Calculated properties

r2SCAN run on Fe4Co8Al3Si (R-3m) finished: computed whole band gap of the insulating spin = 0.68 eV
r²SCAN+U+rVV10 run on TlSrMn2Br8 (P-3) finished: computed whole band gap of the insulating spin = 4.64 eV
r²SCAN+U run on CsMg₄Mn₆O₁₅ (#229) finished: computed whole band gap of the insulating spin = 4.23 eV
r²SCAN+U run on Cs₂Cu₃CoF₁₂ (#12) finished: computed whole band gap of the insulating spin = 0.63 eV